(100)-oriented SrIr4B4 surface (#86); RPBE (remark: on (100), next to Ir); RPBE energy of H2 fragments coadsorbed on neighboring sites: -0.62 eV
(10-13)-oriented Zr2NbB6 surface (#191); RPBE (remark: on (10−13), next to B, Nb and Zr); RPBE energy of H2 fragments coadsorbed on neighboring sites: -1.18 eV